With r2SCAN-L, we obtain for SbP (P-1) a DOS near E_F (about ±0.2 eV) of 0.177 states/eV per atom and a mean Fermi speed of 9.538 10⁵ m/s. With DFT (r2SCAN), we obtain for Hf2WTiC4 (11-20) (R3m, no. 160) (6.3 Å film) a DOS near E_F (about ±0.2 eV) of 0.350 states/eV per atom. With hybrid DFT (HSE06), we obtain for PdAg (11-20) (P-6m2, no. 187) (4.2 Å film) a DOS near E_F (about ±0.2 eV) of 0.437 states/eV per atom. With mBEEF, we obtain for Sr2Ca2Mg (100) (I4/mmm, no. 139) (8.3 Å film) a DOS near E_F (about ±0.2 eV) of 1.253 states/eV per atom. Calculations on a two-dimensional crystal of Ni2SnTe2 (P63/mmc, no. 194) (3 layers) with HSE06+D3(BJ) yield a DOS near E_F (about ±0.2 eV) of 0.441 states/eV per atom. Calculations on Rh5NiIn6 (001) (P2/m, no. 10) (6.8 Å film) with DFT (r2SCAN) yield a DOS near E_F (about ±0.2 eV) of 0.422 states/eV per atom. Calculations on Sr2GaSbP (010) (P21/m, no. 11) (6.6 Å film) with r2SCAN+SOC yield a DOS near E_F (about ±0.2 eV) of 0.371 states/eV per atom. With optB88-vdW, we obtain for MnP-type RhGe a DOS near E_F (about ±0.2 eV) of 0.444 states/eV per atom. With DFT (r2SCAN), we obtain for Ge2C (110) (I41/amd, no. 141) (7.4 Å film) a DOS near E_F (about ±0.2 eV) of 0.404 states/eV per atom. With r2SCAN+D3(BJ)+SOC, we obtain for IrB3 (11-20) (P-6m2, no. 187) (8.7 Å film) a DOS near E_F (about ±0.2 eV) of 0.376 states/eV per atom. With DFT (r2SCAN), we obtain for Sc6Zr2Ag (10-10) (P-62m, no. 189) (21.8 Å film) a DOS near E_F (about ±0.2 eV) of 1.302 states/eV per atom. Calculations on ordered InP0.8As0.2 (11-20) (R-3m, no. 166) (3.9 Å film) with r2SCAN+SOC yield a DOS near E_F (about ±0.2 eV) of 0.186 states/eV per atom.